Simulation summary

r2SCAN gives MnZnZr2 (P4/mmm) an interband ε2 (0.5 eV) of 49, an interband ε2 (0.75 eV) of 60, an interband ε2 (1 eV) of 34, an interband ε2 (1.25 eV) of 26, an interband ε2 (1.5 eV) of 23 and an interband ε2 (2 eV) of 18. HSE06 gives C8H23Cl2N3V (Cc) a sizes of the largest moments within atomic spheres (V) of 0.79 μB and a sizes of the largest moments within atomic spheres (N) of 0.14 μB. r2SCAN gives NbRhTa14 (Cmmm) an energy of formation of -0.09 eV per atom. r2SCAN gives Sc4IrPd2Zn (R-3m) a nearest neighbours (Sc–Ir) of 2.77 Å, a nearest neighbours (Sc–Pd) of 2.80 Å and a nearest neighbours (Sc–Zn) of 2.87 Å.